Computed values

[rSCAN] WO2, sheet: calculated band gap = 1.57 eV
[DFT (PBEsol)] cubic perovskite CsCaCl3 (Pm-3m), +1.5% biaxial strain in the (110) plane: calculated band gap = 5.07 eV
[MS2] GeSn2S3Se3, nanosheet: calculated band gap = 1.07 eV
[DFT (PBE)] Mg2SnSe3 (Immm): calculated band gap = 0.66 eV
[DFT (PBEsol)] HfTiNbN3 (I4mm), +3% biaxial strain in the (110) plane: calculated band gap = 0.00 eV
[revPBE] Mo3Zr2N5 (R-3m): calculated band gap = 0.00 eV
[DFT (PBEsol)] Cs2CuSbBr6 (P4/mmm): calculated band gap = 0.00 eV
[HSE06@PBE] SnNCl (P3m1): calculated band gap = 1.91 eV